Q: What does DD-r²SCAN give for the (V_N + In_Ga) complex in wurtzite gallium nitride in P6_3mc, no. 186 (minimum-energy configuration at every charge state) (remark: not checked against measurements)?
A: The relaxation volume in charge state 0 is 4.2 Å3, the slope of the defect formation energy versus biaxial strain in the (001) plane (tensile positive) for charge state 0 is 1 meV/%, the rate of change of the formation energy with uniaxial-stress tensile strain along [100], q = 0, lowest value over orientations is -7 meV/% and the dE_f/dε for uniaxial stress ∥ [100] (ε > 0 in tension, q = 0, max. over orientations) is 15 meV/%.

Q: What does r2SCAN give for Ca on Hf's site next to Si on Hf's site in monoclinic HfO2 in P21/c (in its lowest form at each charge) (remark: not checked against measurements)?
A: The relaxation volume of the defect with charge -2, electron chemical potential at the VBM is 10.9 Å3, the relaxation volume in charge state -2 with the Fermi level at the conduction band minimum is 9.2 Å3, the sensitivity of the defect formation energy to biaxial tensile strain in the (001) plane, charge state -2, electron chemical potential at the VBM is -118 meV/% and the linear coefficient of E_f(ε) for uniaxial stress in the [100] direction, ε > 0 in tension, charge state -2, ε_F at the VBM is -193 meV/%.

Task: estimate the HSE06 result for O on As's site next to a vacancy of Al in zinc-blende AlAs in F-43m (in its lowest form at each charge) (remark: the spin is unsure; not checked against measurements).
Answer: relaxation volume in charge state 0 -31.2 Å3, slope of the defect formation energy versus biaxial strain in the (001) plane (tensile positive) for charge state 0 154 meV/%, rate of change of the formation energy with uniaxial-stress tensile strain along [110], q = 0, lowest value over orientations 16 meV/% and dE_f/dε for uniaxial stress ∥ [110] (ε > 0 in tension, q = 0, max. over orientations) 135 meV/%

Task: estimate the HSE06 result for the Sc_Ge defect in rutile germanium dioxide (minimum-energy configuration at every charge state) (remark: not checked against measurements).
Answer: relaxation volume in charge state 0 9.8 Å3